Crystal  Symmetry  System  Functional  Result
Y<sub>3</sub>RuGe<sub>3</sub>  #12  -  r²SCAN  theoretical density 6.54 g/cm³; E<sub>compound</sub> − E<sub>competing</sub> phases -3 meV atom⁻¹; cohesive energy per atom 5.24 eV per atom; DOS(E<sub>F</sub>) 0.42 per eV per atom
V12Al3C8  P63/mcm  -  PBEsol  shear modulus G 161 GPa; modulus of elasticity 387 GPa
II-Ni<sub>4</sub>Nb<sub>2</sub>O<sub>9</sub>  -  -  PBEsol  highest magnetic moment on any atom 1.39 Bohr magnetons; μ_0M_s 0.00 T; energy advantage of parallel spin alignment over the best alternative arrangement -63 meV per magnetic atom
NiPt<sub>3</sub>Ga  #63  -  r²SCAN  formation enthalpy -0.40 eV per atom
BiB3O6  C2  Si on B's site  the study of a defect in HSE06 (with r2SCAN+rVV10's lattice and size correction)  HSE06 acceptor ionisation energy of the defect, measured from the top of the valence band 4.78 eV; depth of the deepest CTL from the closest band edge (HSE06 hybrid functional) 0.79 eV; HSE06 depth of the Si donor level below the CBM 0.79 eV
MgAl<sub>2</sub>SnN<sub>4</sub>  #121  -  r²SCAN  ionisation energy of a hydrogen-like donor 50.4 meV; effective donor Bohr radius a<sub>D</sub> 16.2 Å; effective static dielectric constant seen by a point charge 8.8
double perovskite La<sub>2</sub>NiTiO<sub>6</sub>  -  -  r2SCAN+U+rVV10  computed E<sub>g</sub> 3.48 eV
Hf<sub>2</sub>Nb<sub>2</sub>C<sub>3</sub>  #12  -  r²SCAN  elongation of the crystal's equilibrium form 1.03; particle flatness (Wulff model) 1.05; Wulff area ratio A<sub>hkl</sub>/A<sub>total</sub> for the dominant form 61 %; surface energy weighted by Wulff facet area fractions 2.192 J/m2; formation energy at a particle size of 5 nm -0.592 eV per atom; Wulff shape sphericity Ψ 0.84
Sr2PaO4  Pbam  -  PBEsol+U, of the electrons alone, at long wavelengths  optical anisotropy Δn 0.059; RI 2.022
monoclinic K<sub>3</sub>YF<sub>6</sub>  -  -  r²SCAN  magnetic moment per atom 0.00 Bohr magnetons per atom
Sc<sub>2</sub>OsRh(311) slab  #225  -  r²SCAN  work function 3.53 eV
CsBiS<sub>2</sub>  #166  -  r2SCAN+rVV10  formation enthalpy -0.94 eV per atom